CuSn4, (110)-oriented slab, ≈8 Å thick, Sn → Au substitution at the outermost Sn sites; PBE; work function φ: 4.09 eV
Nb2Cr2CN [No. 99], (110) surface, 4.3 Å slab; r²SCAN; work function φ: 3.93 eV
Ag3Cd [P63/mmc], (0001) surface, 9.5 Å film; PBEsol; work function φ: 4.63 eV
TaN [P-62m], (10-10) surface, 12.0 Å film; PBE; work function φ: 4.44 eV [lab value: TaN (phase not stated): work function = 4.3 eV (film, approximate, gate metal)]
W3Ge2Si4 [No. 12], (010) surface, 9.2 Å slab; PBE; work function φ: 4.41 eV
TiAlC2 [No. 166], (10-10) surface, 4.4 Å slab; LDA; work function φ: 3.95 eV
tungsten mononitride (WN) [No. 186], (10-10) surface, 5.0 Å slab; PBE; work function φ: 4.93 eV [lab value: WN (phase not stated): work function = 5 eV (capacitor top electrode material)]
HfTiN2 [No. 123], (110) surface, 8.8 Å slab; PBEsol; work function φ: 2.42 eV